Computed values

transition-state theory on ωB97M-V//r²SCAN+rVV10 predicts that the reaction O-[C2H6ClSi]* + HfCl4 → O-HfCl3* + [C2H6ClSi]Cl at a full inhibitor layer of dichlorodimethylsilane (bound by SiMe2Cl2 + H* → SiC2H6Cl* + HCl; 3.3 per nm²), less one molecule per cell, on amorphous HfO2 surface with an OH density of 6.7 nm⁻² (at a gas pressure of 10 Pa, in a 1.19 nm² simulation cell) (remark: not checked against measurements; an unconfirmed saddle; one patch of a glass that a learned potential made; other bonds change too; with estimated vibrations) has a log₁₀ of the net reaction rate per surface site (s⁻¹) at 150 °C, side reactions ignored of -10.8, a log₁₀ of the net reaction rate per surface site (s⁻¹) at 250 °C, side reactions ignored of -6.9 and a log₁₀ of the net reaction rate per surface site (s⁻¹) at 350 °C, side reactions ignored of -5.8.

transition-state theory on optB88-vdW//r²SCAN+rVV10 gives the reaction Mo(CO)6 → Mo(CO)5* + CO* at a full inhibitor layer of methanesulfonic acid (bound by MeSO3H → CH3SO3* + ½ H2; 5.6 per nm²) on bare TiN(100) slab (at a gas pressure of 10 Pa, in a 1.78 nm² simulation cell) (remark: not checked against measurements; from a constrained structure, not a true saddle; its electronic state is in doubt; the final products' energy is unknown; with estimated vibrations) a log₁₀ of the net reaction rate per surface site (s⁻¹) at 150 °C, side reactions ignored of -81.2, a log₁₀ of the net reaction rate per surface site (s⁻¹) at 250 °C, side reactions ignored of -66.1 and a log₁₀ of the net reaction rate per surface site (s⁻¹) at 350 °C, side reactions ignored of -55.8.

transition-state theory on rev-vdW-DF2//r²SCAN+rVV10 predicts that the reaction MoO2Br2 → MoO2Br2* (between the inhibitors) at a full inhibitor layer of butanethiol (bound by BuSH → C4H9S* + ½ H2; 6.1 per nm²), less one molecule per cell, on clean (110) facet of W (at a gas pressure of 10 Pa, in a 1.48 nm² simulation cell) (remark: not checked against measurements; from a constrained structure, not a true saddle; other bonds change too; the adsorbed precursor is ionized, so this holds only at about one per cell; the inhibitors move aside, over an unknown barrier; the reference layer relaxed to a lower form; the top may be a constrained point on the way into the layer; with estimated vibrations) has a log₁₀ of the net reaction rate per surface site (s⁻¹) at 250 °C, side reactions ignored of -0.6, a log₁₀ of the net reaction rate per surface site (s⁻¹) at 400 °C, side reactions ignored of -0.7 and a log₁₀ of the net reaction rate per surface site (s⁻¹) at 550 °C, side reactions ignored of -0.7.

transition-state theory on r²SCAN+rVV10 predicts that the reaction Hf(NMe2)4 → Hf(NMe2)3* + NMe2* (Hf(NMe2)4 = tetrakis(dimethylamido)hafnium) at a full inhibitor layer of aniline (bound by aniline → C6H6N* + ½ H2; 3.9 per nm²) on clean (100) facet of Cu (at a gas pressure of 10 Pa, in a 1.01 nm² simulation cell) (remark: not checked against measurements; a higher saddle may lie on the way; a lower path may exist; an unconfirmed saddle; the inhibitors move aside, over an unknown barrier; the product can fall back, so it assumes a further step that takes 1 s; with estimated vibrations) has a log₁₀ of the net reaction rate per surface site (s⁻¹) at 150 °C, side reactions ignored of -31.2, a log₁₀ of the net reaction rate per surface site (s⁻¹) at 250 °C, side reactions ignored of -28.7 and a log₁₀ of the net reaction rate per surface site (s⁻¹) at 350 °C, side reactions ignored of -27.1.

transition-state theory on optB88-vdW//r²SCAN+rVV10 gives the reaction CoCp2 → Co(C5H5)* + C5H5* (CoCp2 = bis(cyclopentadienyl)cobalt) at a full inhibitor layer of butanethiol (bound by BuSH → C4H9S* + ½ H2; 5.7 per nm²), less one molecule per cell, on bare Ru(0001) (1.57 nm² cell, gas at 10 Pa) (remark: not checked against measurements; an upper limit; from a constrained structure, not a true saddle; the final products' energy is unknown; the true top may be higher; with estimated vibrations) a log₁₀ of the net reaction rate per surface site (s⁻¹) at 150 °C, side reactions ignored of -14.7, a log₁₀ of the net reaction rate per surface site (s⁻¹) at 250 °C, side reactions ignored of -12.2 and a log₁₀ of the net reaction rate per surface site (s⁻¹) at 350 °C, side reactions ignored of -10.4.

transition-state theory on r²SCAN+rVV10 predicts that the reaction O-H* + CoCp(CO)2 → O-Co(CO)2* + CpH (CoCp(CO)2 = dicarbonyl(cyclopentadienyl)cobalt) at a full inhibitor layer of bis(dimethylamino)dimethylsilane (bound by SiMe2(NMe2)2 + H* → SiC4H12N* + C2H7N; 2.1 per nm²) on amorphous SiO2 with 4.1 OH per nm² (1.45 nm² cell, gas at 10 Pa) (remark: not checked against measurements; one patch of a glass that a learned potential made; the slab has a lower form; with estimated vibrations) has a log₁₀ of the net reaction rate per surface site (s⁻¹) at 150 °C, side reactions ignored of -19.7, a log₁₀ of the net reaction rate per surface site (s⁻¹) at 250 °C, side reactions ignored of -16.0 and a log₁₀ of the net reaction rate per surface site (s⁻¹) at 350 °C, side reactions ignored of -13.5.